Compound & Case & Method & Remark & E$_{vac}$ − E$_{VBM}$ [eV] \\
\hline
In$_2$PBr & sheet & PBEsol & doubtful: the k-points may have missed a band edge, or a crossing of bands & 5.51 \\